Calculated properties

At the GGA-PBEsol level, the band of the O-H stretch of OH bonded to Si (one mode per cell) at the reacting site after the step O-H* + SiMe3(OMe) → O-SiMe2(OMe)* + CH4 on α-cristobalite SiO2(101) with a single-silanol density of 4.9 nm⁻² (supercell cross-section 1.6 nm²) (remark: the product may have lower forms) shows a mean length of the stretching bonds of 0.977 Å.